Calculated properties

[DFT-r2SCAN] hexagonal La2O3 (space group P-3m1), Al on La's site next to interstitial O, charge -2 (remark: such values missed their lab check, which had only other elements): initial-state La 3d binding-energy shift from the perfect crystal (one atom 1.9 Å from the defect's centre) = -0.14 eV, initial-state La 3d binding-energy shift from the perfect crystal (mean over 2 atoms 2.4 Å from the defect's centre) = 0.04 eV, initial-state La 3d binding-energy shift from the perfect crystal (mean over 2 atoms 4.4 Å from the defect's centre) = 0.02 eV, initial-state La 3d binding-energy shift from the perfect crystal (mean over 2 atoms 4.5 Å from the defect's centre) = -0.36 eV, initial-state La 3d binding-energy shift from the perfect crystal (one atom 4.7 Å from the defect's centre) = 0.06 eV, initial-state La 3d binding-energy shift from the perfect crystal (mean over 2 atoms 6.3 Å from the defect's centre) = -0.30 eV